Computed values

With DFT (r2SCAN), we obtain for the S$_\text{Si}$–B$_\text{Si}$ center in silicon-I (charge 0, C3v symmetry, local vibrational mode: the only one, 2-fold degenerate) a share of the mode's kinetic energy (on the defect's B) of 0.79, a share of the mode's kinetic energy (on a Si 2.01 Å from the defect's B, the higher in share of 2 such) of 0.07, a share of the mode's kinetic energy (on a Si 2.01 Å from the defect's B, the lower in share of 2 such) of 0.07 and a share of the mode's kinetic energy (on a Si 2.02 Å from the defect's B) of 0.07.
With DFT (r2SCAN), we obtain for the point defect N$_\text{O}$ in baddeleyite-type hafnium oxide (charge +4, at a 3-fold site of O, C1 symmetry, local vibrational mode: the highest of 2) a share of the mode's kinetic energy (on the defect's N) of 0.61, a share of the mode's kinetic energy (on an O 1.36 Å from the defect's N) of 0.26 and a share of the mode's kinetic energy (on an O 1.37 Å from the defect's N) of 0.13.
Calculations on interstitial C next to interstitial C in 4H-SiC (P63mc) (4H polytype, charge 0, Cs symmetry, local vibrational mode: the 7th highest of 7, mostly of atoms other than the defect's C and C, in a phonon gap) with DFT (r2SCAN) yield a share of the mode's kinetic energy (on a C 1.44 Å from the defect's C) of 0.29, a share of the mode's kinetic energy (on a nearby C) of 0.14, a share of the mode's kinetic energy (on a Si 1.75 Å from the defect's C) of 0.11, a share of the mode's kinetic energy (on a Si 1.71 Å from the defect's C) of 0.06, a share of the mode's kinetic energy (on a C 1.42 Å from the defect's C) of 0.06 and a share of the mode's kinetic energy (on one of the defect's two C) of 0.04.
With DFT (r2SCAN), we obtain for the O$_\text{i}$–H$_\text{i}$ center in alpha-quartz silica (P3$_{2}$21) (charge +1, C1 symmetry, local vibrational mode: the 3rd highest of 3, mainly a stretch of O-O, in a phonon gap) (remark: may lie within the host's longitudinal optical band) a share of the mode's kinetic energy (on an O 1.46 Å from the defect's O) of 0.52, a share of the mode's kinetic energy (on the defect's O) of 0.44 and an angle of the motion from the c axis (for the defect's O) of 64 degrees.